Simulation summary

| Crystal | System | Method | Remark | Quadrupole coupling constant C_Q of ¹¹⁵In [MHz] |
|---|---|---|---|---|
| amorphous In-Ga-Zn oxide (In:Ga:Zn = 2:1:1) | In atom (bonded to 7 O; 2.96 Å from the defect) at interstitial H (charge -1; as a hydroxyl; nearest metals Zn at 2.3 Å, In at 2.6 Å, In at 2.7 Å, In at 3.0 Å and In at 3.0 Å) | HSE06 on r2SCAN geometries | such values missed their lab check, which had only other elements; a learned potential made the glass; it may ionize in a larger cell; metals trap two of the electrons, and in HSE06 such forms are almost never as stable as charge +1; the sign means little, as η is near 1 | -177 |
| amorphous phase of InGaZnO₄ (270 K/ps quench) | In atom (bonded to 5 O; 3.36 Å from the defect) at an O vacancy (charge +2; the missing O was bonded to 3 In and 1 Ga; nearest metals In at 2.2 Å, In at 2.3 Å, Ga at 2.3 Å, In at 2.7 Å and In at 3.4 Å) | HSE06 on r2SCAN geometries | such values missed their lab check, which had only other elements; a learned potential made the glass; the structure isn't a minimum in HSE06; the sign means little, as η is near 1 | -266 |